Relaxed structures from a DFT study of Al on B's site next to N on B's site in BN (P63/mmc); at the measured lattice

They can include metastable forms, forms that only their symmetry keeps from distorting, and reference structures, such as a clean host or a free molecule. Many lattices were held, and may come from another functional. Learned potentials proposed many of the starting structures, and made any amorphous part.

A supercell with the defect (1 Al, 82 B and 85 N atoms), relaxed in r2SCAN:
168
Lattice="-8.764 6.5056 -6.661 -8.764 6.5056 6.661 8.764 6.5056 -6.661" pbc="T T T"
N -0.082 11.534 -11.778
B -1.321 12.333 -11.803
N -1.307 13.767 -11.633
B -5.075 11.519 -8.352
N -3.825 12.242 -8.353
B -1.323 9.348 -8.303
B -6.327 9.352 -8.344
B -3.823 9.352 -8.339
B 1.18 9.352 -8.318
B 3.685 9.355 -8.328
N -5.077 10.074 -8.348
N -2.573 10.073 -8.33
N -0.071 10.074 -8.319
N 2.434 10.076 -8.32
B -2.573 11.517 -8.349
B -0.072 11.518 -8.335
N -6.328 12.243 -8.345
N -1.322 12.242 -8.343
B -6.326 13.687 -8.339
B -3.824 13.686 -8.343
B -1.323 13.687 -8.339
N -5.076 14.412 -8.335
N -2.573 14.411 -8.333
B -5.075 15.856 -8.33
N -6.328 16.581 -8.334
N -9.937 15.735 -5.251
N 3.679 5.062 -5.11
B 4.932 5.831 -5.144
N -6.331 5.046 -4.972
N -3.829 5.049 -4.975
N -1.329 5.051 -4.978
N 1.173 5.056 -4.986
B -7.594 5.757 -5.026
B -5.083 5.771 -4.979
B -2.579 5.773 -4.979
B -0.076 5.776 -4.981
B 2.432 5.781 -5.02
N -7.584 7.212 -5.001
N -5.08 7.216 -4.991
N -2.578 7.218 -4.98
N -0.076 7.222 -4.98
N 2.429 7.232 -4.988
N 4.923 7.266 -4.978
B -6.334 7.936 -4.995
B -3.83 7.939 -4.989
B -1.327 7.941 -4.982
B 1.176 7.945 -4.98
B -8.824 7.961 -4.972
B 3.676 7.972 -4.967
B 6.19 7.967 -4.969
N -8.825 9.403 -4.967
N -6.33 9.385 -4.998
N -3.828 9.385 -4.988
N -1.327 9.387 -4.976
N 1.176 9.391 -4.974
N 3.683 9.415 -4.964
B -10.081 10.121 -4.953
B -7.576 10.117 -4.998
B -5.079 10.106 -5.002
B -2.577 10.108 -4.994
B -0.075 10.11 -4.979
B 2.426 10.119 -4.97
N -7.576 11.56 -5.023
N -5.076 11.551 -5.009
N -2.577 11.553 -4.99
N -0.076 11.555 -4.979
B -8.833 12.274 -4.997
B -6.326 12.276 -5.019
B -3.828 12.275 -5.002
B -1.326 12.278 -4.987
N -8.826 13.703 -5.017
N -6.331 13.716 -5.006
N -3.829 13.719 -4.995
N -1.329 13.722 -4.985
B -7.58 14.444 -4.963
B -5.08 14.444 -4.987
B -2.579 14.445 -4.99
N -5.068 15.888 -4.959
B -8.798 16.562 -5.047
N -10.079 11.56 -4.947
N -7.543 15.882 -4.866
B -6.313 16.612 -4.923
N -10.032 14.451 -4.646
B -0.068 2.849 -1.677
B -2.574 2.851 -1.671
N -3.826 3.572 -1.665
N -1.321 3.572 -1.67
N 1.183 3.57 -1.677
B -6.332 5.015 -1.667
B -3.826 5.017 -1.666
B -1.319 5.016 -1.672
B 1.185 5.015 -1.679
N -7.583 5.738 -1.672
N -5.078 5.739 -1.671
N -2.573 5.74 -1.669
N -0.068 5.739 -1.677
B -7.586 7.181 -1.675
B -5.084 7.181 -1.675
B -2.572 7.18 -1.659
B -0.063 7.181 -1.675
N -8.834 7.906 -1.672
N -6.331 7.907 -1.677
N -3.826 7.908 -1.662
N -1.32 7.907 -1.672
N 1.184 7.907 -1.677
B -6.337 9.349 -1.683
B 1.191 9.349 -1.68
B -11.337 9.35 -1.662
B -8.836 9.351 -1.668
N -12.589 10.075 -1.659
N -10.086 10.074 -1.657
N -7.582 10.075 -1.678
N -5.078 10.076 -1.676
N -0.068 10.076 -1.672
B -15.09 11.521 -1.672
B -12.588 11.521 -1.656
B -7.585 11.521 -1.668
B -5.083 11.525 -1.678
B -0.063 11.524 -1.675
N -13.841 12.243 -1.662
N -6.33 12.244 -1.68
N -3.826 12.245 -1.686
N -1.321 12.245 -1.684
B -13.839 13.69 -1.669
B -6.332 13.692 -1.671
B -3.827 13.698 -1.689
B -1.32 13.698 -1.69
N -15.093 14.412 -1.677
N -12.589 14.412 -1.66
N -5.078 14.414 -1.681
N -2.574 14.414 -1.683
B -3.854 9.337 -1.599
B -1.29 9.334 -1.591
B -10.086 11.52 -1.648
B -2.573 11.555 -1.604
N -11.337 12.243 -1.643
N -8.834 12.244 -1.647
B -11.334 13.691 -1.629
B -8.838 13.691 -1.625
N -10.086 14.411 -1.577
N -7.582 14.412 -1.649
N -2.573 10.075 -1.366
Al -2.552 10.07 0.714
N -2.573 11.731 1.282
N -3.966 9.319 1.407
N -2.53 7.24 1.599
B -3.841 7.935 1.596
B -5.13 10.1 1.565
N -2.572 2.904 1.703
B -3.821 3.63 1.688
N -6.339 5.051 1.695
N -3.814 5.076 1.664
B -7.589 5.774 1.69
B -5.084 5.768 1.693
B -2.548 5.798 1.666
N -7.592 7.216 1.695
N -5.086 7.196 1.7
B -8.843 7.941 1.687
B -6.338 7.939 1.698
N -11.343 9.384 1.675
N -8.854 9.387 1.691
N -6.375 9.386 1.701
B -12.589 10.109 1.685
B -10.097 10.111 1.681
B -7.609 10.114 1.694
N -7.581 5.738 4.979
B -7.58 7.186 4.98
N -8.834 7.908 4.976
